Calculated properties

reaction MoO$_{2}$Br$_{2}$* + SiH$_{3}$* → MoO$_{2}$Br* + SiH$_{3}$Br* on Mo/Si-terminated tetragonal MoSi$_{2}$(110); rev-vdW-DF2 (remark: this method puts whole depositions too far uphill); reaction energy for separately adsorbed reactants and products 0.17 eV